- KSr₂O₆I (No. 148), biaxially strained by +1.5% in the (112̄0) plane: r2SCAN+D3(BJ) (remark: doubtful: the cells may differ in a second way, such as a distortion that only some of them made, so their differences needn't come from the stated change) theoretical smallest direct gap 3.833 eV
- CaAuZn2Si (I4mm): WC density of states within about 0.2 eV of the Fermi level 0.316 states/eV per atom
- W₂Al₂S₇O (No. 44): DFT (PBEsol) formation energy -0.81 eV per atom
- TiW₃ (No. 10): r2SCAN+D3(BJ)-ATM density of states within about 0.2 eV of the Fermi level 0.848 states/eV per atom, mean Fermi velocity 4.182 10⁵ m/s, Drude plasma energy (mean over directions) 6.317 eV, resistivity times mean free path, ρλ (mean over directions) 7.343 10⁻¹⁶ Ω m²
- AuBr3 (R-3m): DFT (r2SCAN) density of states within about 0.2 eV of the Fermi level 0.386 states/eV per atom, mean Fermi velocity 2.260 10⁵ m/s
- TaPd₂Al (No. 123), biaxially strained by +1% in the (001) plane: hybrid DFT (HSE06) density of states within about 0.2 eV of the Fermi level 0.487 states/eV per atom, mean Fermi velocity 6.394 10⁵ m/s, energy relative to the unstrained cell 1.790 meV/atom, mean in-plane stress, positive in tension 2.070 GPa
- CdTa₂O₆ (No. 12): AM05 (remark: doubtful: it includes the strain energy of another functional's geometry) formation energy -2.41 eV per atom
- Ca₂PBr (No. 166): PET-OMAD-S (machine-learned potential) elastic constant C44 19.54 GPa, Poisson's ratio (Hill average) 0.238, longitudinal speed of sound in a polycrystal 4.707 km/s, transverse speed of sound in a polycrystal 2.760 km/s, elastic Debye temperature 307.0 K
- RbLiMg₃O₄ (No. 8), in the unit cell of RbLiCd₃O₄: SevenNet-l3i5+D3(BJ) (machine-learned potential) lowest optical phonon at the zone centre (negative if imaginary) 58.55 cm⁻¹
- InAl₂P₃ (No. 119), in the unit cell of InAl₂As₃: DFT (r2SCAN) mean distance to the nearest neighbour 2.493 Å, mean distance from the P site to its 4 nearest neighbours 2.520 Å
- BaSrSn (No. 216): GLLB-SC theoretical smallest direct gap 1.030 eV
- Ti2GeSi (Pmma): hybrid DFT (HSE06) theoretical band gap 0.00 eV